Crystal	Space group	System	Theory	Remark	Result
Ir-Al compound IrAl	Pm$\bar{3}$m, No. 221	freestanding 2.33 nm (110) film, 11 monolayers, 300 K, transport along [001]	PBEsol on rescaled r2SCAN geometries	not checked against measurements	ballistic conductance per width 13.7 G₀/nm; ballistic conductance per cross-sectional area 0.457 ×10¹⁵ S/m²; ratio to the bulk's ballistic conductance per area 1.34; ratio to the bulk's conductivity (at the same constant relaxation time) 1.07
wz-CoO(0001) with 5.7 bridging OH nm⁻², as a model of the native oxide on cobalt	-	reaction O-H* + HfCl4 → O-HfCl3* + HCl at a full inhibitor layer of acetic acid (bound by AcOH + OH* → C2H3O2* + H2O; 5.7 per nm²), less one molecule per cell,, 1.40 nm² surface unit cell	r2SCAN+rVV10	not checked against measurements; from a constrained structure, not a true saddle; the products lie above the transition state	transition-state energy (relative to the separated reactants) -1.39 eV; shift of the transition-state energy by the inhibitor (inhibited less uninhibited surface, each at its best site) 1.12 eV
low-density amorphous InGaZnO$_4$ (4.75 g/cm³)	-	In atom (neighbours O at 2.06, 2.12, 2.13, 2.18 and 2.20 Å; nearest metal Ga at 3.01 Å; 4.63 Å from the defect) at an O vacancy (charge +1; the missing O was bonded to 2 Ga and 1 Zn; nearest metals Ga at 1.7 Å, Ga at 1.9 Å, Zn at 2.3 Å, Ga at 3.6 Å and In at 3.8 Å)	LAK on r2SCAN geometries	not checked against measurements; a learned potential made the glass; the isotropic part lacks core polarization; this form is never the stable one in HSE06	isotropic ¹¹⁵In hyperfine coupling 126 MHz; principal ¹¹⁵In hyperfine value (smallest in size) 121 MHz; principal ¹¹⁵In hyperfine value (middle in size) 121 MHz; principal ¹¹⁵In hyperfine value (largest in size) 136 MHz
amorphous Ga-Zn-O with Ga:Zn = 5:1	-	Ga atom (bonded to 5 O at 1.89 to 1.94 Å), defect-free, melt-quenched sample 2	r2SCAN with semicore states	such values missed their lab check; a learned potential made the glass	quadrupole coupling C_Q of ⁷¹Ga 15.9 MHz
the gas-phase reaction AlH2(CH2CHCH2) → AlH(CH2CHCH2) + H	-	-	ωB97M(2)//PBE0-D3(BJ)	not checked against measurements	reaction enthalpy at 298 K 344.9 kJ/mol
m-phase Hf$_{0.5}$Zr$_{0.5}$O$_2$ (P21/c) with a carbon content of 3.12% of all cations	-	zero external stress, random alloy modelled by one Zr$_{16}$Hf$_{15}$CO$_{64}$ SQS	r2SCAN+rVV10	not checked against measurements	mean optical permittivity 4.65
atomic O adsorbed on Si0.5Ge0.5(100)-(2×1), with one H on each dimer atom	-	adsorbate loading of 0.82 per nm²	r2SCAN+rVV10	not checked against measurements; one random arrangement of the alloy; a bond of the surface opens	adsorption energy (negative if bound) -6.43 eV; adsorption energy (against half a free O2 molecule) -3.59 eV
gaseous Zn(vinyl)2⁻	-	doublet, anion of: divinylzinc	ωB97X-D3(BJ)	the ion is at best metastable	zero-point energy 2.205 eV